| Crystal | Symmetry | Case | Theory | ³³S quadrupolar coupling constant C$_{Q}$ [MHz] | net unpaired spin inside the atomic Voronoi polyhedron [electrons] |
|---|---|---|---|---|---|
| wurtzite AlN | P6$_{3}$mc, no. 186 | calcium-sulfur pair (CaAl–SN), charge +1, spin 1/2, about Cs symmetry, nucleus: S with 3 Al at 2.18 to 2.19 Å and 1 Ca at 2.47 Å, part of the defect, 3.52 Å from the atom with the most spin | PBEsol on HSE06 geometries | 7.33 | 0.002 |